Simulation summary

We ran r²SCAN-D4//PBE0-D3(BJ) on the gas-phase reaction BH2(NHtBu) → BH + tBuNH2 (remark: not checked against measurements; the saddle lies below the separated products; the program warned about an electronic state) and found that its ΔH^‡(298 K), single step is 425.8 kJ/mol.
We ran ωB97M-V//ωB97X-D3(BJ) on the gas-phase reaction HfCpCl3 + Si(OH)2(OSiH3)2 → Hf(OSi(OH)(OSiH3)2)Cl3 + CpH (second reactant: a molecular model of a geminal silanol; surface modeled: silica) (remark: not checked against measurements; another of the model's groups binds in the highest saddle, which may lie too low; part of the path wasn't followed, so the barrier may be higher) and found that its 298 K activation enthalpy for the singlet channel measured from the separated-reactant asymptote is 38.7 kJ/mol.
We ran PBE0-D3(BJ)//ωB97X-D3(BJ) (ωB97X-V for some structures) on the gas-phase oxidative addition Ru(PhEt) + H2O → RuH(PhEt)(OH) (PhEt: ethylbenzene) (remark: the same calculation in ωB97M-V missed its lab check on activation energies) and found that its TS enthalpy relative to isolated reactants (triplet surface, T = 298 K) is 32.2 kJ/mol.
When the gas-phase reaction Al(NHMe)3 → AlH(NHMe)2 + HN=CH2 is calculated with ωB97M-V//PBE0-D3(BJ) (remark: not checked against measurements), the ΔH^‡(298 K), single step is 189.5 kJ/mol, the Gibbs free energy of activation at 298 K and 1 bar (one step) is 191 kJ/mol, the Gibbs free energy of activation at 500 K and 1 bar (one step) is 192 kJ/mol and the Gibbs free energy of activation at 700 K and 1 bar (one step) is 194 kJ/mol.
We ran ωB97M-V//ωB97X-D3(BJ) on the gas-phase abstraction Ir(EtCp)(chd) + CH3 → Ir(cyclo[CH2CHCHCHCHCH])(EtCp) + CH4 (chd: 1,3-cyclohexadiene) (remark: this method missed its lab check on activation energies) and found that its enthalpy of the doublet transition state relative to the separated reactants at 298 K is 33.6 kJ/mol.
We ran r²SCAN-D4//ωB97X-D3(BJ) on the gas-phase reaction SiCl(CH3)3 + Si(OH)(NH2)3 → Si(CH3)3(OSi(NH2)3) + HCl (second reactant: a molecular model of a silanol on nitride; surface modeled: silicon nitride) (remark: not checked against measurements) and found that its 298 K activation enthalpy for the singlet channel measured from the separated-reactant asymptote is 89.3 kJ/mol.
When the bimolecular gas-phase exchange MoO2Cl2 + Zn(C2H5)2 → MoO2(C2H5)Cl + Zn(C2H5)Cl is calculated with r²SCAN-D4//ωB97X-D3(BJ) (remark: not checked against measurements), the 298 K activation enthalpy for the singlet channel measured from the separated-reactant asymptote is -3.2 kJ/mol.
When the gas-phase reaction SiH3(NEtMe) → SiH2 + HNEtMe is calculated with PBE0-D3(BJ) (remark: not checked against measurements; the saddle lies below the separated products), the ΔH^‡(298 K), single step is 259.1 kJ/mol and the ΔS^‡ for one step at 298 K, 1 bar is -5 J/(mol K).
We ran CCSD(T)//PBE0-D3(BJ) on the gas-phase reaction Zr(NHMe)(NMe2)3 → ZrH(NMe2)3 + HN=CH2 (remark: not checked against measurements; the saddle lies below the separated products) and found that its ΔH^‡(298 K), single step is 168.5 kJ/mol.
We ran ωB97M-V//ωB97X-D3(BJ) on the gas-phase reaction SiCl(CH3)3 + cyclo[OSiH2OSiH2OSiH2OSiH2] → Si(CH3)3(OSiH2OSiH2OSiH2OSiH2Cl) (second reactant: a molecular model of a siloxane ring of four Si; surface modeled: silica) (remark: not checked against measurements) and found that its 298 K activation enthalpy for the singlet channel measured from the separated-reactant asymptote is 127.9 kJ/mol.
We ran ωB97M-V//ωB97X-D3(BJ) on the protonolysis reaction WO2Cl2(g) + CH3OH(g) → WO2(CH3O)Cl(g) + HCl(g) (remark: this method missed its lab check on activation energies) and found that its 298 K activation enthalpy for the singlet channel measured from the separated-reactant asymptote is 18.3 kJ/mol.
When the gas-phase reaction Ca(iPr-amd)2 + H2O → Ca(OH)(iPr-amd) + HiPr-amd (iPr-amd: N,N'-diisopropylacetamidinato) is calculated with ωB97M(2)//PBE0-D3(BJ) (remark: not checked against measurements; the saddle lies below the separated products; the reactants first form a complex; the barrier from the reactants' complex may be much higher), the single-step enthalpy barrier at 298 K from separated reactants is -67.1 kJ/mol.